Relaxed structures from a DFT study of these cases:
- MoCl5 adsorbed on a full inhibitor layer of 3-hexyne (bound by hexyne → C6H9* + ½ H2; 3.2 per nm²) on bare cubic TaN(100), distorted
- the reaction MoCl5 → MoCl4* + Cl* at a full inhibitor layer of 3-hexyne (bound by hexyne → C6H9* + ½ H2; 3.2 per nm²) on bare cubic TaN(100), distorted
- MoCl5 adsorbed on a full inhibitor layer of 3-hexyne (bound by hexyne → C6H9* + ½ H2; 3.2 per nm²), less one molecule per cell, on bare cubic TaN(100), distorted

They can include metastable forms and reference structures, such as a clean host or a free molecule. Learned potentials proposed many of the starting structures, and made any amorphous part.

A slab (C24Cl5H36MoN48Ta48, net moment 0.2 μB), relaxed in r2SCAN+rVV10 with the first 32 atoms held:
162
Lattice="12.4087 0 0 0 12.4087 0 0 0 22.5" pbc="T T F"
N 0 0 6
N 3.102 0 6
N 6.204 0 6
N 9.306 0 6
Ta 1.551 1.551 6
Ta 4.653 1.551 6
Ta 7.755 1.551 6
Ta 10.858 1.551 6
N 0 3.102 6
N 3.102 3.102 6
N 6.204 3.102 6
N 9.306 3.102 6
Ta 1.551 4.653 6
Ta 4.653 4.653 6
Ta 7.755 4.653 6
Ta 10.858 4.653 6
N 0 6.204 6
N 3.102 6.204 6
N 6.204 6.204 6
N 9.306 6.204 6
Ta 1.551 7.755 6
Ta 4.653 7.755 6
Ta 7.755 7.755 6
Ta 10.858 7.755 6
N 0 9.306 6
N 3.102 9.306 6
N 6.204 9.306 6
N 9.306 9.306 6
Ta 1.551 10.858 6
Ta 4.653 10.858 6
Ta 7.755 10.858 6
Ta 10.858 10.858 6
N 7.715 7.923 8.047
N 1.552 10.688 8.042
N 1.507 1.742 8.063
N 7.741 1.718 8.089
Ta 3.265 3.08 8.114
Ta 6.006 3.144 8.108
Ta 9.491 3.103 8.137
Ta 12.197 3.089 8.135
N 1.525 4.477 8.069
N 7.755 4.49 8.078
N 10.821 4.829 8.056
N 1.539 7.906 8.078
Ta 12.209 9.233 8.092
Ta 3.284 9.29 8.133
Ta 5.984 9.301 8.089
Ta 9.443 9.289 8.142
N 7.707 10.672 8.053
N 10.865 11.021 8.09
Ta 0.153 0.035 8.228
Ta 2.933 0.046 8.158
N 4.655 1.421 8.157
N 10.844 1.392 8.158
N 4.604 4.797 8.187
Ta 2.924 6.188 8.157
Ta 6.327 6.193 8.244
Ta 9.137 6.214 8.21
N 4.618 7.571 8.171
N 10.806 7.594 8.183
N 4.611 11.029 8.174
Ta 6.319 12.393 8.196
Ta 9.143 12.399 8.192
Ta 0.092 6.215 8.275
Ta 10.878 10.885 10.149
Ta 1.487 10.98 10.126
Ta 7.738 1.516 10.152
Ta 1.438 4.765 10.155
Ta 7.767 7.609 10.234
N 12.395 9.357 10.242
Ta 7.816 10.959 10.201
N 3.102 0.037 10.346
N 3.067 3.098 10.282
N 6.126 3.083 10.309
N 9.291 3.08 10.34
N 3.02 9.333 10.293
N 6.308 9.329 10.301
N 9.32 9.285 10.319
N 9.34 0.058 10.414
Ta 1.526 1.577 10.385
N 12.378 3.09 10.36
Ta 7.646 4.639 10.369
Ta 10.864 4.693 10.432
N 6.089 6.156 10.44
N 9.315 6.171 10.445
N 3.022 6.265 10.377
Ta 1.458 7.792 10.376
N 6.175 12.391 10.394
N 12.348 0.05 10.478
N 12.295 6.323 10.521
Ta 4.68 7.813 10.46
Ta 4.624 10.766 10.474
Ta 4.734 1.509 10.839
Ta 4.486 4.659 10.789
Ta 10.796 1.519 10.9
Ta 10.83 7.911 10.942
Mo 5.899 9.372 12.474
C 1.475 1.625 12.613
C 7.665 4.41 12.569
C 11.184 4.653 12.636
C 1.422 8.278 12.581
H 0.589 10.305 12.606
C 4.003 1.54 12.717
H 7.982 3.362 12.688
C 5.147 4.571 12.7
C 3.829 4.681 12.747
H 12.267 4.825 12.747
Cl 7.658 7.702 12.674
C 11.527 8.74 12.655
Cl 7.815 10.969 12.65
C 5.32 1.45 12.834
C 10.733 2.201 12.806
H 1.007 2.597 12.819
Cl 4.05 10.868 12.826
C 10.711 0.878 12.865
Cl 4.442 7.566 12.853
H 2.407 8.628 12.87
H 0.734 0.901 12.954
H 8.5 5.003 12.954
H 10.735 5.569 13.014
C 10.609 7.861 13.026
H 1.225 7.362 13.149
C 0.401 9.318 13.077
C 6.421 4.658 13.436
C 2.74 1.467 13.47
C 10.789 3.476 13.54
H 2.226 5.818 13.459
H 10.434 11.254 13.488
H 2.007 4.108 13.659
C 2.756 4.903 13.748
H 7.178 1.797 13.837
H 6.453 5.68 13.834
H 6.535 0.187 13.95
C 10.743 12.221 13.902
H 2.727 0.488 13.963
C 6.244 1.241 13.979
H 9.803 3.654 13.985
H 0.48 9.488 14.158
H 11.797 12.095 14.189
H 2.761 2.186 14.299
H 6.408 4.009 14.319
H 11.476 3.381 14.394
H 9.419 6.643 14.359
C 10.218 7.388 14.39
H 11.096 6.888 14.822
H 8.859 0.244 14.882
H 8.942 9.076 14.893
Cl 6.054 9.462 14.895
C 9.914 0.144 15.141
C 3.239 5.022 15.19
C 5.63 1.53 15.346
H 3.961 5.834 15.29
C 9.815 8.558 15.291
H 5.272 2.558 15.419
H 10.634 9.274 15.375
H 4.787 0.863 15.533
H 3.724 4.1 15.515
H 10.246 1.084 15.587
H 2.407 5.223 15.868
H 9.998 11.764 15.89
H 6.364 1.368 16.138
H 9.564 8.202 16.292

A slab (C24Cl5H36MoN48Ta48), relaxed in r2SCAN+rVV10 with the first 32 atoms held:
162
Lattice="12.4087 0 0 0 12.4087 0 0 0 22.5" pbc="T T F"
N 0 0 6
N 3.102 0 6
N 6.204 0 6
N 9.306 0 6
Ta 1.551 1.551 6
Ta 4.653 1.551 6
Ta 7.755 1.551 6
Ta 10.858 1.551 6
N 0 3.102 6
N 3.102 3.102 6
N 6.204 3.102 6
N 9.306 3.102 6
Ta 1.551 4.653 6
Ta 4.653 4.653 6
Ta 7.755 4.653 6
Ta 10.858 4.653 6
N 0 6.204 6
N 3.102 6.204 6
N 6.204 6.204 6
N 9.306 6.204 6
Ta 1.551 7.755 6
Ta 4.653 7.755 6
Ta 7.755 7.755 6
Ta 10.858 7.755 6
N 0 9.306 6
N 3.102 9.306 6
N 6.204 9.306 6
N 9.306 9.306 6
Ta 1.551 10.858 6
Ta 4.653 10.858 6
Ta 7.755 10.858 6
Ta 10.858 10.858 6
N 7.718 7.92 8.047
N 1.552 10.682 8.041
N 1.511 1.738 8.062
N 7.741 1.716 8.091
Ta 3.269 3.078 8.112
Ta 6.008 3.143 8.107
Ta 9.492 3.098 8.138
Ta 12.2 3.084 8.134
N 1.526 4.473 8.068
N 7.758 4.486 8.079
N 10.823 4.824 8.055
N 1.542 7.901 8.078
Ta 12.211 9.23 8.091
Ta 3.286 9.287 8.134
Ta 5.985 9.299 8.088
Ta 9.445 9.287 8.144
N 7.708 10.669 8.053
N 10.867 11.019 8.086
Ta 0.155 0.03 8.225
Ta 2.934 0.039 8.161
N 4.658 1.419 8.157
N 10.847 1.387 8.16
N 4.608 4.796 8.19
Ta 2.928 6.183 8.155
Ta 6.331 6.19 8.245
Ta 9.14 6.211 8.207
N 4.62 7.568 8.168
N 10.808 7.591 8.184
N 4.613 11.026 8.177
Ta 6.321 12.39 8.191
Ta 9.144 12.397 8.193
Ta 0.096 6.211 8.274
Ta 10.885 10.873 10.147
Ta 1.5 10.976 10.125
Ta 7.748 1.513 10.151
Ta 1.443 4.759 10.154
Ta 7.773 7.604 10.233
N 12.403 9.349 10.241
Ta 7.826 10.951 10.2
N 3.109 0.034 10.348
N 3.072 3.094 10.281
N 6.133 3.077 10.308
N 9.298 3.073 10.343
N 3.024 9.328 10.295
N 6.315 9.325 10.301
N 9.325 9.278 10.321
N 9.348 0.05 10.413
Ta 1.534 1.574 10.384
N 12.384 3.082 10.359
Ta 7.65 4.635 10.369
Ta 10.87 4.683 10.43
N 6.095 6.149 10.44
N 9.319 6.162 10.443
N 3.027 6.259 10.376
Ta 1.46 7.786 10.377
N 6.185 12.383 10.389
N 12.358 0.042 10.476
N 12.3 6.315 10.52
Ta 4.685 7.808 10.454
Ta 4.631 10.759 10.477
Ta 4.741 1.503 10.837
Ta 4.491 4.653 10.79
Ta 10.804 1.507 10.899
Ta 10.835 7.903 10.941
Mo 5.907 9.367 12.474
C 1.485 1.633 12.612
C 7.671 4.403 12.568
C 11.188 4.642 12.635
C 1.426 8.271 12.582
H 0.594 10.297 12.608
Cl 7.826 10.962 12.65
C 4.012 1.536 12.716
H 7.988 3.355 12.687
C 5.153 4.565 12.701
C 3.835 4.676 12.75
H 12.27 4.819 12.749
Cl 7.664 7.695 12.673
C 11.531 8.732 12.655
C 5.329 1.442 12.832
C 10.741 2.19 12.805
H 1.029 2.612 12.812
Cl 4.449 7.562 12.849
Cl 4.058 10.862 12.829
C 10.72 0.866 12.865
H 2.412 8.621 12.869
H 0.736 0.921 12.959
H 8.507 4.996 12.953
H 10.734 5.557 13.01
C 10.615 7.851 13.025
C 0.405 9.31 13.079
H 1.232 7.354 13.151
C 6.427 4.651 13.436
C 2.748 1.464 13.468
C 10.795 3.464 13.539
H 2.23 5.811 13.463
H 10.445 11.242 13.489
H 2.022 4.102 13.676
H 7.186 1.791 13.836
C 2.767 4.902 13.755
H 6.46 5.674 13.835
H 6.547 0.18 13.946
C 10.755 12.21 13.902
H 2.731 0.481 13.953
C 6.253 1.232 13.977
H 9.809 3.641 13.983
H 0.483 9.478 14.16
H 11.81 12.084 14.187
H 2.772 2.176 14.303
H 6.415 4.002 14.32
H 11.483 3.371 14.393
H 9.426 6.633 14.358
C 10.225 7.377 14.389
H 11.103 6.875 14.819
H 8.872 0.234 14.884
H 8.951 9.066 14.894
Cl 6.062 9.455 14.895
C 9.927 0.133 15.142
C 3.258 5.033 15.193
C 5.637 1.518 15.344
H 3.975 5.851 15.285
C 9.823 8.546 15.291
H 5.275 2.544 15.416
H 10.644 9.261 15.376
H 4.797 0.847 15.53
H 3.752 4.116 15.52
H 10.261 1.073 15.587
H 2.428 5.23 15.875
H 10.012 11.754 15.891
H 6.371 1.36 16.136
H 9.572 8.19 16.292
